Calculated properties

A Si dangling bond (backed by two Si and one Ge, a centre of the Pb family) near the interface of SiO$_{2}$ on Si$_{0.75}$Ge$_{0.25}$(001) strained to the silicon lattice (0.9 Å into the Si0.75Ge0.25 from interface 1, total charge 0, reaction: Si• + H2 → Si-H + H) was studied in HSE06 + transition-state theory with a kT/h prefactor (remark: one path at one site in one model; the released atom ends up bonded, not free; this method missed its lab check), where its log10 of the zero-point-corrected forward rate per second (at 125 °C) equals 0.6 and its log10 of the zero-point-corrected forward rate per second (at 400 °C) equals 5.9. an O vacancy near the interface of Al2O3 on GaN(0001) (1.1 Å into the amorphous Al2O3 from interface 1, the Ga face, (0001), of GaN against Al2O3, total charge 0, reaction: the O vacancy + H2 → 2 H on its cations) was studied in HISS + transition-state theory with a kT/h prefactor (remark: one path at one site in one model; not checked against measurements), where its log10 of the zero-point-corrected forward rate per second (at 125 °C) equals 7.7, its log10 of the zero-point-corrected forward rate per second (at 400 °C) equals 10.0, its log10 of the zero-point-corrected reverse rate per second (at 125 °C) equals -15.1 and its log10 of the zero-point-corrected reverse rate per second (at 400 °C) equals -3.4. an O vacancy near the interface of GeO2 on Ge(001) (2.1 Å into the amorphous GeO2 from interface 1, total charge 0, reaction: Ge-Ge + H2 → Ge-H + H-Ge) was studied in HSE06 + transition-state theory with a kT/h prefactor (remark: one path at one site in one model; may include a change elsewhere in the stack; not checked against measurements), where its log10 of the zero-point-corrected forward rate per second (at 125 °C) equals -20.1, its log10 of the zero-point-corrected forward rate per second (at 400 °C) equals -6.4, its log10 of the zero-point-corrected reverse rate per second (at 125 °C) equals -11.2 and its log10 of the zero-point-corrected reverse rate per second (at 400 °C) equals -1.1. an O vacancy near the interface of amorphous SiO2 on rutile SnO2(101) (0.3 Å into the rutile SnO2 from interface 1, total charge +1, reaction: H in the O vacancy → the vacancy + H on a nearby anion) was studied in HISS + transition-state theory with a kT/h prefactor (remark: one path at one site in one model; not checked against measurements), where its log10 of the zero-point-corrected forward rate per second (at 125 °C) equals 0.3 and its log10 of the zero-point-corrected forward rate per second (at 400 °C) equals 5.7. V_O near the a-HfO$_{2}$/a-In$_{3}$GaZn$_{2}$O$_{8}$ interface (1.2 Å into the amorphous In3GaZn2O8 from interface 1, total charge +2, reaction: H in the O vacancy + H on a nearby anion → the vacancy + H2) was studied in r²SCAN + transition-state theory with a kT/h prefactor (remark: one path at one site in one model; the H2 is bound to the site; not checked against measurements), where its log10 of the zero-point-corrected forward rate per second (at 125 °C) equals -16.6 and its log10 of the zero-point-corrected forward rate per second (at 400 °C) equals -4.3. Within RPBE + transition-state theory with a kT/h prefactor, a Si dangling bond (back-bonded to two Ge and one O) near the HfO$_{2}$/SiO$_{2}$/Si$_{0.75}$Ge$_{0.25}$(001) interface with Si$_{0.75}$Ge$_{0.25}$ strained to Si (0.4 Å into the Si0.75Ge0.25 from interface 4, the lower (001) face of Si0.75Ge0.25 against SiO2, total charge 0, reaction: among the atoms of Si-H + HCl, a step that breaks Si-H, O-H and Hf-Cl and forms Si-Cl and H-H) (remark: one path at one site in one model; a more direct path may be much lower; not checked against measurements) is found to have a log10 of the zero-point-corrected forward rate per second (at 125 °C) of -8.8 and a log10 of the zero-point-corrected forward rate per second (at 400 °C) of 0.3. Within RPBE + transition-state theory with a kT/h prefactor, regular In–O bond near the interface between amorphous In$_{3}$GaZn$_{2}$O$_{8}$ and amorphous Al$_{2}$O$_{3}$ on top of it (1.7 Å into the amorphous In3GaZn2O8 from interface 1, total charge 0, reaction: among the atoms of In-O + HF, a step that breaks In-O, Zn-O, O-Al and O-H and forms Ga-F, In-O, In-O and O-H) (remark: one path at one site in one model; a more direct path may be much lower; not checked against measurements) is found to have a log10 of the zero-point-corrected forward rate per second (at 125 °C) of 0.9, a log10 of the zero-point-corrected forward rate per second (at 400 °C) of 6.1, a log10 of the zero-point-corrected reverse rate per second (at 125 °C) of -7.2 and a log10 of the zero-point-corrected reverse rate per second (at 400 °C) of 1.2. an O vacancy near the o-Hf$_{0.5}$Zr$_{0.5}$O$_{2}$(100)/a-SiO$_{2}$ interface (5.0 Å into the amorphous SiO2 from interface 1, total charge +1, reaction: Si-H-Si → Si-Si + H on a nearby anion) was studied in HSE06 + transition-state theory with a kT/h prefactor (remark: one path at one site in one model; not checked against measurements), where its log10 of the zero-point-corrected forward rate per second (at 125 °C) equals -5.0 and its log10 of the zero-point-corrected forward rate per second (at 400 °C) equals 2.5. V_O near the a-Al$_{2}$O$_{3}$/a-InGaZn$_{4}$O$_{7}$ interface (2.1 Å into the amorphous Al2O3 from interface 2, total charge +1, reaction: H in the O vacancy → the vacancy + H on a nearby anion) was studied in r²SCAN + transition-state theory with a kT/h prefactor (remark: one path at one site in one model; the reactants have a lower arrangement; not checked against measurements), where its log10 of the zero-point-corrected forward rate per second (at 125 °C) equals -1.5 and its log10 of the zero-point-corrected forward rate per second (at 400 °C) equals 4.6. normal O site near the interface of an amorphous HfO$_{2}$ film on amorphous InGaZnO$_{4}$ (4.1 Å into the amorphous InGaZnO4 from interface 2, total charge +1, reaction: O-H → H on another O, sought towards the channel's middle) was studied in HSE06 + transition-state theory with a kT/h prefactor (remark: one path at one site in one model; not checked against measurements), where its log10 of the zero-point-corrected forward rate per second (at 125 °C) equals 5.1 and its log10 of the zero-point-corrected forward rate per second (at 400 °C) equals 8.5. Within r²SCAN + transition-state theory with a kT/h prefactor, V_O near the a-HfO$_{2}$/a-InGa$_{3}$Zn$_{2}$O$_{8}$ interface (2.6 Å into the amorphous InGa3Zn2O8 from interface 2, total charge 0, reaction: the O vacancy + H2 → 2 H on its cations) (remark: one path at one site in one model; the H2 is bound to the site; not checked against measurements) is found to have a log10 of the zero-point-corrected forward rate per second (at 125 °C) of 9.5, a log10 of the zero-point-corrected forward rate per second (at 400 °C) of 11.1, a log10 of the zero-point-corrected reverse rate per second (at 125 °C) of -1.1 and a log10 of the zero-point-corrected reverse rate per second (at 400 °C) of 4.9. V_O near the a-HfO$_{2}$/1L-WS$_{2}$ interface (1.1 Å into the amorphous HfO2 from interface 1, total charge +2, reaction: H in the O vacancy + H on a nearby anion → the vacancy + H2) was studied in HSE06+D3(BJ) + transition-state theory with a kT/h prefactor (remark: one path at one site in one model; may include a change elsewhere in the stack; the reactants have a lower arrangement; not checked against measurements), where its log10 of the zero-point-corrected forward rate per second (at 125 °C) equals -0.4 and its log10 of the zero-point-corrected forward rate per second (at 400 °C) equals 5.2. normal O site near the interface of an amorphous SiO$_{2}$ film on amorphous InGaZnO$_{4}$ (2.2 Å into the amorphous InGaZnO4 from interface 2, total charge +1, reaction: O-H → H on another O, sought towards the channel's middle) was studied in HISS + transition-state theory with a kT/h prefactor (remark: one path at one site in one model; not checked against measurements), where its log10 of the zero-point-corrected forward rate per second (at 125 °C) equals 5.2 and its log10 of the zero-point-corrected forward rate per second (at 400 °C) equals 8.6. V_O near the a-Al$_{2}$O$_{3}$/a-InGa$_{3}$Zn$_{2}$O$_{8}$ interface (6.7 Å into the amorphous InGa3Zn2O8 from interface 2, total charge 0, reaction: the O vacancy + H2 → 2 H on its cations) was studied in HISS + transition-state theory with a kT/h prefactor (remark: one path at one site in one model; not checked against measurements), where its log10 of the zero-point-corrected forward rate per second (at 125 °C) equals -1.9, its log10 of the zero-point-corrected forward rate per second (at 400 °C) equals 4.4, its log10 of the zero-point-corrected reverse rate per second (at 125 °C) equals 2.0 and its log10 of the zero-point-corrected reverse rate per second (at 400 °C) equals 6.7. Within r²SCAN + transition-state theory with a kT/h prefactor, a Si dangling bond (three Si back bonds) near the interface of HfO$_{2}$/SiO$_{2}$/Si(001) (0.6 Å into the Si from interface 4, the lower (001) face of Si against SiO2, total charge 0, reaction: Si• + H2O → Si-OH + H) (remark: one path at one site in one model; the released atom ends up bonded, not free; not checked against measurements) is found to have a log10 of the zero-point-corrected forward rate per second (at 125 °C) of 1.5, a log10 of the zero-point-corrected forward rate per second (at 400 °C) of 6.4, a log10 of the zero-point-corrected reverse rate per second (at 125 °C) of 2.7 and a log10 of the zero-point-corrected reverse rate per second (at 400 °C) of 7.1. Within r²SCAN + transition-state theory with a kT/h prefactor, a C_3≡Si• defect near the interface of SiO$_{2}$ on the polar faces of 4H-SiC (0.8 Å into the 4H-SiC from interface 1, the Si face, (0001), of 4H-SiC against SiO2, total charge 0, reaction: Si• + H2O → Si-OH + H) (remark: one path at one site in one model; the released atom ends up bonded, not free; not checked against measurements) is found to have a log10 of the zero-point-corrected forward rate per second (at 125 °C) of -1.9, a log10 of the zero-point-corrected forward rate per second (at 400 °C) of 4.4, a log10 of the zero-point-corrected reverse rate per second (at 125 °C) of -21.0 and a log10 of the zero-point-corrected reverse rate per second (at 400 °C) of -6.9. Within r²SCAN+rVV10 + transition-state theory with a kT/h prefactor, a Si dangling bond (backed by three Si) near the interface of Al2O3 on Si(001) (0.9 Å into the Si from interface 1, the upper (001) face of Si against Al2O3, total charge 0, reaction: Si-H + H2O → Si-OH + H2) (remark: one path at one site in one model; a route with other bond changes is lower; not checked against measurements) is found to have a log10 of the zero-point-corrected forward rate per second (at 125 °C) of -5.4, a log10 of the zero-point-corrected forward rate per second (at 400 °C) of 2.3, a log10 of the zero-point-corrected reverse rate per second (at 125 °C) of -10.6 and a log10 of the zero-point-corrected reverse rate per second (at 400 °C) of -0.7. Within HISS + transition-state theory with a kT/h prefactor, V_O near the a-HfO$_{2}$/a-Al$_{2}$O$_{3}$ interface (1.9 Å into the amorphous Al2O3 from interface 1, total charge +2, reaction: H in the O vacancy + H on a nearby anion → the vacancy + H2) (remark: one path at one site in one model; not checked against measurements) is found to have a log10 of the zero-point-corrected forward rate per second (at 125 °C) of 6.8, a log10 of the zero-point-corrected forward rate per second (at 400 °C) of 9.5, a log10 of the zero-point-corrected reverse rate per second (at 125 °C) of 10.9 and a log10 of the zero-point-corrected reverse rate per second (at 400 °C) of 12.0. Within r²SCAN+rVV10 + transition-state theory with a kT/h prefactor, a vacant N site near the interface between a monolayer of WSe$_{2}$ and its h-BN overlayer (1.9 Å into the h-BN from interface 1, total charge +1, reaction: the N vacancy + H2 → 2 H on its cations) (remark: one path at one site in one model; an end point may not be fully relaxed; may include a change elsewhere in the stack; not checked against measurements) is found to have a log10 of the zero-point-corrected forward rate per second (at 125 °C) of 10.4, a log10 of the zero-point-corrected forward rate per second (at 400 °C) of 11.6, a log10 of the zero-point-corrected reverse rate per second (at 125 °C) of -11.3 and a log10 of the zero-point-corrected reverse rate per second (at 400 °C) of -1.2. Within HSE06 + transition-state theory with a kT/h prefactor, dangling bond on a silicon atom with two nitrogen and one oxygen nearest neighbors, in the vicinity of the Si$_{2}$N$_{2}$O/Si(001) interface (3.4 Å into the amorphous Si2N2O from interface 2, total charge 0, reaction: Si• + H2 → Si-H + H) (remark: one path at one site in one model; the released atom ends up bonded, not free; an end point may not be fully relaxed; not checked against measurements) is found to have a log10 of the zero-point-corrected forward rate per second (at 125 °C) of 4.5 and a log10 of the zero-point-corrected forward rate per second (at 400 °C) of 8.2. V_O near the a-Al$_{2}$O$_{3}$/a-InGaZnO$_{4}$ interface (1.4 Å into the amorphous Al2O3 from interface 2, total charge 0, reaction: the O vacancy + H2 → 2 H on its cations) was studied in HISS + transition-state theory with a kT/h prefactor (remark: one path at one site in one model; not checked against measurements), where its log10 of the zero-point-corrected forward rate per second (at 125 °C) equals -3.9, its log10 of the zero-point-corrected forward rate per second (at 400 °C) equals 3.2, its log10 of the zero-point-corrected reverse rate per second (at 125 °C) equals -14.7 and its log10 of the zero-point-corrected reverse rate per second (at 400 °C) equals -3.2. Within HSE06 + transition-state theory with a kT/h prefactor, a regular Si-Ge bond near the interface of SiO2 on Ge(001) (0.2 Å into the amorphous SiO2 from interface 2, total charge 0, reaction: Si-Ge + H2 → Si-H + H-Ge) (remark: one path at one site in one model; the reactants have a lower arrangement; not checked against measurements) is found to have a log10 of the zero-point-corrected forward rate per second (at 125 °C) of -14.3 and a log10 of the zero-point-corrected forward rate per second (at 400 °C) of -3.0. Within HISS + transition-state theory with a kT/h prefactor, AsGaIn≡As• near Al$_{2}$O$_{3}$ on As-terminated In$_{0.5}$Ga$_{0.5}$As(001) (1.4 Å into the In0.5Ga0.5As from interface 2, the lower As-terminated (001) face of In0.5Ga0.5As against Al2O3, total charge 0, reaction: As-H → bare As + H on a nearby anion) (remark: one path at one site in one model; not checked against measurements) is found to have a log10 of the zero-point-corrected forward rate per second (at 125 °C) of 4.1 and a log10 of the zero-point-corrected forward rate per second (at 400 °C) of 7.9. Within HISS + transition-state theory with a kT/h prefactor, a Si dangling bond (backed by three N) near the interface of Si3N4 on the polar faces of GaN (1.0 Å into the amorphous Si3N4 from interface 2, the N face, (000-1), of GaN against Si3N4, total charge 0, reaction: Si• + H2 → Si-H + H) (remark: one path at one site in one model; not checked against measurements) is found to have a log10 of the zero-point-corrected forward rate per second (at 125 °C) of 7.6 and a log10 of the zero-point-corrected forward rate per second (at 400 °C) of 10.0. Within RPBE + transition-state theory with a kT/h prefactor, an Ga3≡N• dangling bond near the Si$_{3}$N$_{4}$/polar Al$_{0.25}$Ga$_{0.75}$N interfaces (0.9 Å into the Al0.25Ga0.75N from interface 2, the N face, (000-1), of Al0.25Ga0.75N against Si3N4, total charge 0, reaction: N-H + H′2 → N-H′ + HH′) (remark: one path at one site in one model; an end point may not be fully relaxed; more than one step, with one saddle converged; not checked against measurements) is found to have a log10 of the zero-point-corrected forward rate per second (at 125 °C) of 3.0 and a log10 of the zero-point-corrected forward rate per second (at 400 °C) of 7.3. Within r²SCAN + transition-state theory with a kT/h prefactor, an O vacancy near the interface of monoclinic HfO$_{2}$(001) on amorphous SiO$_{2}$ (0.2 Å into the monoclinic HfO2 from interface 1, total charge +1, reaction: H in the O vacancy → the vacancy + H on a nearby anion) (remark: one path at one site in one model; a route with other bond changes is lower; not checked against measurements) is found to have a log10 of the zero-point-corrected forward rate per second (at 125 °C) of -14.0, a log10 of the zero-point-corrected forward rate per second (at 400 °C) of -2.7, a log10 of the zero-point-corrected reverse rate per second (at 125 °C) of 7.4 and a log10 of the zero-point-corrected reverse rate per second (at 400 °C) of 9.9. a single O vacancy near where noncrystalline Al$_{2}$O$_{3}$ meets the (001) face of SnO (2.7 Å into the SnO from interface 1, total charge +1, reaction: H in the O vacancy → the vacancy + H on a nearby anion) was studied in HSE06+D3(BJ) + transition-state theory with a kT/h prefactor (remark: one path at one site in one model; not checked against measurements), where its log10 of the zero-point-corrected forward rate per second (at 125 °C) equals -6.9, its log10 of the zero-point-corrected forward rate per second (at 400 °C) equals 1.4, its log10 of the zero-point-corrected reverse rate per second (at 125 °C) equals 7.8 and its log10 of the zero-point-corrected reverse rate per second (at 400 °C) equals 10.1. an As dangling bond with three Ga back bonds close to the interface of HfO$_{2}$ on (110) GaAs (1.2 Å into the GaAs from interface 2, the lower (110) face of GaAs against HfO2, total charge +1, reaction: among the atoms of As-H + H on an anion, a step that breaks As-H and O-H and forms As-H and As-H) was studied in HISS + transition-state theory with a kT/h prefactor (remark: one path at one site in one model; a more direct path may be much lower; not checked against measurements), where its log10 of the zero-point-corrected forward rate per second (at 125 °C) equals -7.8 and its log10 of the zero-point-corrected forward rate per second (at 400 °C) equals 0.9. normal O site near the interface of an amorphous HfO$_{2}$ film on amorphous In$_{2}$O$_{3}$ (5.4 Å into the amorphous HfO2 from interface 1, total charge +1, reaction: O-H → H on another O, sought towards the channel's middle) was studied in HISS + transition-state theory with a kT/h prefactor (remark: one path at one site in one model; not checked against measurements), where its log10 of the zero-point-corrected forward rate per second (at 125 °C) equals 8.3, its log10 of the zero-point-corrected forward rate per second (at 400 °C) equals 10.4, its log10 of the zero-point-corrected reverse rate per second (at 125 °C) equals 3.5 and its log10 of the zero-point-corrected reverse rate per second (at 400 °C) equals 7.5. Within HISS + transition-state theory with a kT/h prefactor, V_O near the a-ZrO$_{2}$/a-SiO$_{2}$ interface (1.5 Å into the amorphous SiO2 from interface 1, total charge +1, reaction: H in the O vacancy → the vacancy + H on a nearby anion) (remark: one path at one site in one model; may include a change elsewhere in the stack; not checked against measurements) is found to have a log10 of the zero-point-corrected forward rate per second (at 125 °C) of -20.9, a log10 of the zero-point-corrected forward rate per second (at 400 °C) of -6.9, a log10 of the zero-point-corrected reverse rate per second (at 125 °C) of 8.3 and a log10 of the zero-point-corrected reverse rate per second (at 400 °C) of 10.4. Within HSE06 + transition-state theory with a kT/h prefactor, an O vacancy near the interface of amorphous HfO2 on amorphous InGaZn4O7 (2.9 Å into the amorphous InGaZn4O7 from interface 2, total charge +2, reaction: H in the O vacancy + H on a nearby anion → the vacancy + H2) (remark: one path at one site in one model; the reactants have a lower arrangement; not checked against measurements) is found to have a log10 of the zero-point-corrected forward rate per second (at 125 °C) of 4.1 and a log10 of the zero-point-corrected forward rate per second (at 400 °C) of 7.9. V_O near the interface of an amorphous Al$_{2}$O$_{3}$ layer on bixbyite In$_{2}$O$_{3}$(001) (0.0 Å into the amorphous Al2O3 from interface 2, total charge 0, reaction: the O vacancy + H2 → 2 H on its cations) was studied in RPBE + transition-state theory with a kT/h prefactor (remark: one path at one site in one model; not checked against measurements), where its log10 of the zero-point-corrected forward rate per second (at 125 °C) equals 10.3, its log10 of the zero-point-corrected forward rate per second (at 400 °C) equals 11.6, its log10 of the zero-point-corrected reverse rate per second (at 125 °C) equals 5.5 and its log10 of the zero-point-corrected reverse rate per second (at 400 °C) equals 8.8.